Q: What does DFT-HSE06 give for SrCa(SO4)2 (Amm2)?
A: The theoretical band gap is 7.93 eV.